| compound | space group | case | functional | remark | electron affinity [eV] |
|---|---|---|---|---|---|
| CdK2O2(010) | Pbcn | d_slab = 6.1 Å | DFT (r2SCAN) | doubtful: the cells may differ in a second way, such as a distortion that only some of them made, so their differences needn't come from the stated change | 1.6 |
| In4AlP2Sb3 | Cm | (010) surface, 4.4 Å film | DFT (r2SCAN) | - | 3.6 |
| ordered Ga0.2Al0.8P0.4As0.6(11-20) | R3m | d_slab = 4.0 Å | DFT (r2SCAN) | - | 3.6 |
| B2Ba2O6Sr(100) | C2/m | d_slab = 8.5 Å | r2SCAN+D3(BJ) | - | 0.7 |